{"compound": "Se1 Te1 Y2", "space_group": "R3̄m, #166", "method": "r2SCAN+rVV10, from the Fermi surface", "mean plasma energy ħω_p [eV]": 3.28}
{"compound": "InGa5N4", "space_group": "P3m1", "method": "r2SCAN, from the Fermi surface", "mean plasma energy ħω_p [eV]": 4.25}